First-principles data

Calculations on Y₂CuGa (P4/mmm) with DFT-r2SCAN yield a N(EF) of 0.71 per eV per atom. Calculations on La₄BiAsSe₂ (P2/m) with r2SCAN+rVV10 yield a N(EF) of 0.42 per eV per atom. Calculations on Au₅SnGe (P4/mmm) with DFT-r2SCAN yield a N(EF) of 0.33 per eV per atom. Calculations on SrNi3As2 (C2/m) with DFT-r2SCAN yield a N(EF) of 0.75 per eV per atom.